DFT results

We ran PBEsol (partly with r2SCAN force constants) + T-matrix and Boltzmann transport on Ti replacing Si (Ti_Si) in β-Si3N4 (space group #176) (uncharged defects at 1E20/cm3, mean over crystal directions) (remark: the same calculation in r2SCAN missed its lab check; this method makes the pure crystal's conductivity far too high; a defect's relative effect may be much too large) and found that its reduction in lattice thermal conductivity at room temperature is 46 %. We ran r2SCAN+rVV10 on polar orthorhombic (Pca21) ZrO2 with La on 6.25% of the cation sites and compensating vacancies on 1.56% of the O sites (single-domain (001) epitaxial film at +2% in-plane biaxial strain, single Zr30La2O63 SQS, 1 ∥ long axis, 3 ∥ polarization defined relative to the fluorite phase) (remark: not checked against measurements) and found that its stiffness tensor element c11 is 221 GPa, its stiffness tensor element c22 is 327 GPa, its stiffness tensor element c33 is 321 GPa, its stiffness tensor element c23 is 102 GPa, its stiffness tensor element c13 is 66 GPa and its stiffness tensor element c12 is 66 GPa. When gaseous In(O)Me (name: methyloxoindium) is calculated with CCSD(T)//ωB97X-D3(BJ) (remark: not checked against measurements), the vertical ionization energy is 8.99 eV, the adiabatic ionisation energy is 8.71 eV and the AEA is 0.77 eV. When the surface reaction Al(CH3)BrCl_ads → AlBrCl_ads + CH3_ads on Al3Ta(110), Al termination is calculated with r2SCAN+rVV10//rev-vdW-DF2 (remark: this method puts whole depositions too far uphill), the ΔEr (each adsorbed species calculated separately) is 0.71 eV.